According to r2SCAN, MgCuAs (space group P4/nmm, tetragonal) has a net magnetic moment μ of 0.00 μB per atom. At the r2SCAN level, TlLuS₂ (space group R3̄m, rhombohedral) shows a net magnetic moment μ of 0.00 μB per atom. According to r²SCAN+rVV10, Ca₂Rh₂Sb (space group C2/c, monoclinic) has a net magnetic moment μ of 0.00 μB per atom. According to HSE06+D3, MoOF3 (space group Cmcm) (remark: the magnetic order is undecided) has a net magnetic moment μ of 0.00 μB per atom.